Calculated properties

LiTaRuSi(110) surface (F-43m, cubic), 19.1 Å slab
functional: rev-vdW-DF2
remark: doubtful: it includes the strain energy of another functional's geometry
surface energy σ: 2.36 J/m^2

Nb4VSn2(0001) surface (R-3m, rhombohedral), 13.1 Å slab
functional: DFT-LDA
remark: doubtful: it includes the strain energy of another functional's geometry
surface energy σ: 2.86 J/m^2

BaMnFeAs2(100) surface (I-4m2, tetragonal), 5.9 Å slab
functional: r2SCAN meta-GGA
surface energy σ: 0.91 J/m^2

IrCu(100) surface (C2/m, monoclinic), 17.1 Å slab
functional: r2SCAN meta-GGA
surface energy σ: 1.95 J/m^2

orthorhombic platinum silicide(001) surface (Pnma, orthorhombic), 8.9 Å slab
functional: DFT (PBEsol)
surface energy σ: 1.73 J/m^2

UAl3 (uranium trialuminide) (Pm-3m, cubic), (111) surface plane, 4.9 Å slab
functional: DFT (PBEsol)
remark: not the ground state
surface energy σ: 1.67 J/m^2

Pd3Ag4(010) surface (Immm, orthorhombic), 9.9 Å slab
functional: HSE06 hybrid DFT
remark: doubtful: it includes the strain energy of another functional's geometry
surface energy σ: 1.16 J/m^2

GdPt2In(10-10) surface (P6_3/mmc, hexagonal), 11.8 Å slab
functional: MACE-MPA-0 (machine-learned potential)
surface energy σ: 1.48 J/m^2